monoclinic AsITe in C2/m
functional: HSE06+D3
volume: 32.0 Å3/atom

triclinic Au<sub>2</sub>PbSn<sub>3</sub>Sr<sub>3</sub> in P-1, P1-type order, 0% pairs of dissimilar atoms
functional: HSEsol
density of states N(E) averaged over approximately E<sub>F</sub> ± 0.4 eV: 0.334 states/eV per atom

cubic Kr (krypton) in Im-3m
functional: SevenNet-0+D3(BJ) (machine-learned potential)
volume: 50.6 Å3/atom

trigonal Ba<sub>2</sub>CoO<sub>2</sub>S<sub>2</sub>Zn in P3m1
functional: PBEsol
E<sub>form</sub>: -1.64 eV per atom

tetragonal CrZn<sub>3</sub> in I4/mmm, magnetic ordering: ferromagnetic
functional: MS0
density of states N(E) averaged over approximately E<sub>F</sub> ± 0.4 eV: 0.411 states/eV per atom
spin polarization around the Fermi energy: -19.48 %
largest local spin magnetic moment μ<sub>spin</sub>: 3.306 μB

AlB2-type VB2 in P6/mmm
functional: r2SCAN
density ρ: 5.181 g/cc
mean nearest-neighbor separation: 1.912 angstrom
unit-cell parameter a: 2.985 angstrom
lattice parameter c: 3.013 angstrom
mean distance d<sub>avg</sub> of the 12 nearest atoms from the V site: 2.289 angstrom
experiment: density = 5.1 g/cm³ (AlB2 type, X-ray density), a = 2.998, c = 3.055 Å (C32 (AlB2 type))

monoclinic MoSSe in Cm
functional: r2SCAN+D3(BJ)
volume: 19.2 Å3/atom

tetragonal AlInIr<sub>2</sub>Mg<sub>2</sub>Ti<sub>2</sub> in P-4m2, under biaxial strain of +0.5% in the (001) plane
functional: HSE06
unit-cell parameter a: 4.455 angstrom
lattice parameter c: 6.315 angstrom
density ρ: 8.883 g/cc
mean nearest-neighbor separation: 2.703 angstrom
d<sub>min</sub>(Ti–first shell): 2.675 angstrom
maximum first-shell bond length around titanium: 3.157 angstrom

alpha-silicon nitride, +1.8% shear deformation between [0001] and [11-20]
functional: r2SCAN
remark: doubtful
hole effective mass (harmonic mean over directions): 1.365 m0

monoclinic Ba<sub>6</sub>SSe<sub>3</sub>Te<sub>2</sub> in C2/m
functional: WC
remark: doubtful: it includes the strain energy of another functional's geometry
E<sub>form</sub>: -2.11 eV per atom

orthorhombic AtI<sub>3</sub>N<sub>4</sub>Zr<sub>4</sub> in Fmm2
functional: HSE06+D3(BJ)
theoretical band gap E<sub>g</sub>: 2.01 eV

cubic Co<sub>7</sub>Zr in Fm-3m
functional: PBEsol
single-crystal elastic constant C44: 125.2 GPa
largest local spin magnetic moment μ<sub>spin</sub>: 1.599 μB
Voigt-Reuss-Hill Poisson ratio ν<sub>VRH</sub>: 0.317
v<sub>L</sub> (polycrystal): 5.803 km s⁻¹
v<sub>t</sub> (polycrystal): 3.001 km s⁻¹
θ<sub>D</sub> from elastic constants: 444.0 K

KLa2MnO5 in Immm, spins 120° spiral
functional: LDA
density of states N(E) averaged over approximately E<sub>F</sub> ± 0.4 eV: 0.429 states/eV per atom
largest local spin magnetic moment μ<sub>spin</sub>: 1.861 μB

tetragonal C<sub>2</sub>Ge<sub>2</sub>NbSi<sub>3</sub> in P-4m2
functional: r2SCAN
remark: doubtful
density of states N(E) averaged over approximately E<sub>F</sub> ± 0.2 eV: 0.339 states/eV per atom

rhombohedral ordered Cd<sub>0.375</sub>Zn<sub>0.625</sub>Te in R3m
functional: PET-OMAD-S+D3(BJ) (machine-learned potential)
single-crystal elastic constant C44: 16.49 GPa
Voigt-Reuss-Hill Poisson ratio ν<sub>VRH</sub>: 0.332
v<sub>L</sub> (polycrystal): 3.547 km s⁻¹
v<sub>t</sub> (polycrystal): 1.779 km s⁻¹
θ<sub>D</sub> from elastic constants: 193.1 K

monoclinic C<sub>2</sub>H<sub>6</sub>Zn in P2<sub>1</sub>/c
functional: rVV10
remark: doubtful
hole effective mass (harmonic mean over directions): 2.626 m0